First-principles data

## α-cristobalite SiO2(101) surface with 4.9 single silanol groups/nm², reaction In-O-H* + ZnEt2 → In-O-ZnEt* + C2H6 (next cycle's ligand exchange; following O-H* + InMe3 → O-InMe2* + CH4 and then O-InMe2* + H2O → O-InMe(OH)* + CH4 and then O-InMe(OH)* + H2O → O-In(OH)2* + CH4; the grafted In is bonded to one O and one OH of the surface), lateral cell size 1.63 nm²
RPBE//r2SCAN+rVV10 results
remark: r2SCAN+rVV10 missed its lab check on barriers; the starting surface has a lower form
barrier height ΔE‡ referenced to the adsorbed reactant state: 1.06 eV
relative energy of the TS (separated reactants = 0): 1.28 eV
overall energy barrier including desorption (largest rise from any state to a subsequent one): 1.28 eV